DFT results

MACE-MPA-0 (machine-learned potential) gives Fe$_2$CrTe$_4$ (C2/m) a volume of 22 Å³ per atom.